r2SCAN meta-GGA gives an In atom (with a share of the trapped electrons; neighbours O at 2.16, 2.22, 2.23 and 2.34 Å; nearest metal Zn at 2.61 Å; 1.88 Å from the defect) at an O vacancy holding one H (charge -1; as H on metal; the missing O was bonded to 2 In and 1 Ga; nearest metals Zn at 1.5 Å, In at 1.9 Å, Zn at 2.1 Å, Zn at 2.6 Å and Ga at 3.0 Å) in amorphous InGaZnO4 quenched at 270 K/ps (remark: a learned potential made the glass; metals trap two of the electrons, and in HSE06 such forms are almost never as stable as charge +1; includes a lasting rearrangement of the glass) a gain of s electrons in the atom's sphere (relative to the same atom without the defect) of 0.13.